Computed values

LDA run on GaInPAs in R3m, biaxial ε_∥ = -1.5%, (0001) plane finished: lowest optical phonon at the zone centre (negative if imaginary) = 52.71 cm⁻¹
LDA run on Pb3SiS8 in R-3m finished: volume = 23.2 Å³/atom